Simulation summary

| formula | case | functional | remark | result |
|---|---|---|---|---|
| CaTiO₃ (perovskite, 8 f.u. cell, 4 Na in place of Ca, 4 Ta in place of Ti) | one quasi-random cell, stress-free, space group P1, pseudocubic axes a ≤ b ≤ c, single domain at 0 K and fixed strain | GGA-PBEsol | the same calculation in r2SCAN+rVV10 missed its lab check; the perovskite cell's tilts and polarity may come from its cation order; the cell is polar, so this may be a frozen ferroelectric's response; r2SCAN+rVV10 overestimates undoped CaTiO3's permittivity | differential permittivity along a averaged over fields from −1 to +1 MV/cm 117; a-axis polarisation induced by a field of 1 MV/cm in the less polarisable sense 9.81 μC/cm2; ESD at 1 MV/cm along a (stiffer bias polarity) 4.28 J/cm³; dielectric polarisation induced along a by a 1 MV cm⁻¹ field in the higher-permittivity sense 10.73 μC/cm2; energy storage density (ESD) at 1 MV/cm in the softer of the ±a directions 4.77 J/cm³ |
| (In, P) co-doped rutile TiO₂ with 1 In and 1 P on Ti sites in 16 formula units | lowest arrangement found, stress-free, space group Cm, the ideal rutile cell's axes a ≤ b, single domain at 0 K and fixed strain | r²SCAN+rVV10 with PBEsol's Born charges and ε∞ | this method missed its lab check; the cell is polar, so this may be a frozen ferroelectric's response; undoped rutile TiO2 comes out much too soft | effective k value along c over ±1 MV/cm 146; P(1 MV/cm) − P(0) along c in the stiffer sense 11.60 μC/cm2; capacitive energy density on charging to 1 MV/cm along +c or −c, whichever is dielectrically stiffer 5.60 J/cm³; P(1 MV/cm) − P(0) along c in the softer sense 14.06 μC/cm2; U_stored (E = 1 MV/cm, E ∥ c, softer polarity) 7.18 J/cm³ |
| rock-salt MgO with 2 Ga for Mg and 1 Mg vacancy in 16 formula units | lowest arrangement found, stress-free, space group I4/mmm, pseudocubic axes a ≤ b ≤ c, single domain at 0 K and fixed strain | r²SCAN+rVV10 with PBEsol's Born charges and ε∞ | not checked against measurements; r2SCAN+rVV10 misses the rise in permittivity seen in real (Be,Mg)O films | effective k value along c over ±1 MV/cm 13.7; polarization change ΔP along c under an applied field of 1 MV/cm 1.13 μC/cm2; volumetric capacitive energy density at 1 MV cm⁻¹ along c 0.56 J/cm³ |
| perovskite CaTiO3 with 1 Pb for Ca in 8 formula units | stress-free, space group Pm, pseudocubic axes a ≤ b ≤ c, single domain at 0 K and fixed strain | GGA-PBEsol | the same calculation in r2SCAN+rVV10 missed its lab check; the perovskite cell's tilts and polarity may come from its cation order; the cell is polar, so this may be a frozen ferroelectric's response; r2SCAN+rVV10 overestimates undoped CaTiO3's permittivity | differential permittivity along a averaged over fields from −1 to +1 MV/cm 205; ΔPa at E = 1 MV/cm 18.10 μC/cm2; energy storage density (ESD) for a field of 1 MV/cm parallel to a 6.66 J/cm³ |